Calculated properties

| formula | symmetry | case | method | remark | ΔE_sub [eV] |
|---|---|---|---|---|---|
| chalcopyrite CuAlS2 | I-42d | Pt substituting for Cu, 1 in 8 | DFT (r2SCAN) | - | 2.0 |
| intermetallic Ti4RuNi3 | P4/mmm, #123 | Mo-for-Ru substitution (MoRu), 1 in 4 | DFT (r2SCAN) | - | 1.0 |
| Al3N2P | I-4m2 | Se substituting for P, 1 in 9 | DFT (r2SCAN) | - | 0.4 |
| V7Al | R-3m | Tl substituting for Al, 1 in 4 | r2SCAN+SOC | - | 1.5 |
| LiNbO3-type zinc metatitanate | R3c, #161 | Sc-for-Zn substitution (ScZn), 1 in 8 | DFT (r2SCAN) | - | -4.1 |
| RhBiS2 (rhodium bismuth sulfide) | R-3m, #166 | O-for-S substitution (OS), 1 in 14 | SevenNet-0 (machine-learned potential) | - | -0.7 |
| V5Al | C2/m | Ti substituting for V (site 2 of 3), 1 in 20 | DFT (PBEsol) | - | 0.1 |
| intermetallic Pd2In3 | P-3m1, #164 | Sb-for-In substitution (SbIn) (11-fold site), 1 in 18 | vdW-DF | doubtful: it includes the strain energy of another functional's geometry | 0.3 |
| intermetallic Be6NiZn | R-3m, #166 | Ga-for-Be substitution (GaBe) (next to 10 Be, 1 Ni and 3 Zn), 1 in 24 | DFT (r2SCAN) | doubtful | 0.9 |
| Be2CuGaTe4 (beryllium copper gallium telluride) | I-42m, #121 | I-for-Te substitution (ITe), 1 in 16 | PET-OMat-S (machine-learned potential) | - | 0.9 |
| LiSrP | P-6m2 | La substituting for Sr, 1 in 8 | optPBE-vdW | doubtful: it includes the strain energy of another functional's geometry | -0.1 |
| Hf3Ge2 | P4/mbm | Ni substituting for Hf (4-fold site), 1 in 18 | r2SCAN+rVV10 | doubtful: it includes the strain energy of another functional's geometry | 1.8 |
| GaAl4BP6 | P1, #1 | Pb-for-Al substitution (PbAl) (site 2 of 4), 1 in 8 | MS-B86bl | doubtful: it includes the strain energy of another functional's geometry | 2.7 |
| AgIn3P2Se2 | P-4m2, #115 | Pb-for-In substitution (PbIn) (next to 4 P), 1 in 12 | DFT (r2SCAN) | - | 1.6 |
| BaCu2O2 (barium copper oxide) | I41/amd, #141 | Cs-for-Ba substitution (CsBa), 1 in 6 | DFT (r2SCAN) | - | 3.0 |
| Ba2BiI | R-3m | La substituting for Ba, 1 in 14 | DFT (PBEsol) | doubtful | 0.5 |
| Ni5GeSi | P4/mmm, #123 | Ga-for-Ge substitution (GaGe), 1 in 4 | DFT (r2SCAN) | - | -0.1 |
| Sc7P3 | P63mc | W substituting for Sc (site 1 of 3), 1 in 28 | DFT (r2SCAN) | - | 1.0 |
| SnSb2Te4 | R-3m | Nb substituting for Sb, 1 in 8 | LAK | doubtful: it includes the strain energy of another functional's geometry | -0.6 |
| NbW2MoS8 (niobium tungsten molybdenum sulfide) | Pmm2, #25 | Fe-for-W substitution (FeW) (site 2 of 2), 1 in 4 | DFT (PBEsol) | doubtful: it includes the strain energy of another functional's geometry | 2.9 |
| In5Ga3Se8 | P3m1 | Si substituting for In (site 5 of 5), 1 in 15 | r2SCAN+D4 | doubtful: it includes the strain energy of another functional's geometry | 2.0 |
| Ni3ZnSi2 | P6/mmm | Pd substituting for Ni, 1 in 18 | optPBE-vdW | doubtful: it includes the strain energy of another functional's geometry | 0.2 |
| rocksaline MgMoN2 | - | Na-for-Mg substitution (NaMg), 1 in 8 | DFT (LDA) | doubtful: it includes the strain energy of another functional's geometry | 2.1 |
| MgTiF6 | R-3 | Zr substituting for Ti, 1 in 4 | hybrid DFT (HSE06) | doubtful: it includes the strain energy of another functional's geometry | -1.5 |